First-principles data

compound & symmetry & case & theory & energy relative to the unstrained cell [meV/atom] & uniaxial stress, positive in tension [GPa] \\
\hline
TiSn3S4Se4 & Cm & -1.5% uniaxial strain along [100] & PET-OMAD-S (machine-learned potential) & 1.047 & -0.951 \\